{"compound": "α-cristobalite SiO2(101) with 4.9 single silanols per nm²", "system": "reaction B-O-H* + InMe3 → B-O-InMe2* + CH4 (next cycle's ligand exchange; following O-H* + BCl3 → O-BCl2* + HCl and then O-BCl2* + H2O → O-BCl(OH)* + HCl and then O-BCl(OH)* + H2O → O-B(OH)2* + HCl; the grafted B is bonded to one O of the surface), 1.63 nm² cell", "method": "transition-state theory on rev-vdW-DF2//r²SCAN+rVV10", "remark": "r2SCAN+rVV10 missed its lab check on barriers", "log10 of the reaction rate per free site (s⁻¹) from the gas phase at 1 Torr and 100 °C": 1.3, "log10 of the reaction rate per free site (s⁻¹) from the gas phase at 1 Torr and 200 °C": 0.9, "log10 of the reaction rate per free site (s⁻¹) from the gas phase at 1 Torr and 300 °C": 0.7, "log10 of the reaction rate per free site (s⁻¹) from the gas phase at 1 Torr and 400 °C": 0.6, "log10 of the rate constant (s⁻¹) for reaction from the adsorbed state at 100 °C": 6.1, "log10 of the rate constant (s⁻¹) for reaction from the adsorbed state at 200 °C": 7.5}